First-principles data

With TM, we obtain for Cs2PuCl6 (P-3m1) a net magnetization of 0.44 μB per atom.
Calculations on rhombohedral Au3La3Sb2AsH3 (R3) with r2SCAN yield a V/N of 20.3 Å^3/atom.
With mBEEF, we obtain for cubic AlPtTa (F-43m) (-3.6% uniaxial strain along [110], other dimensions held) (remark: doubtful: the gap is so narrow that the bands may be crossed or inverted) a calculated minimum direct energy gap of 0.130 eV.
Calculations on tetragonal LiMoTa2 (P4/mmm) with r2SCAN+SOC yield a formation energy from the elements of 0.24 eV per atom.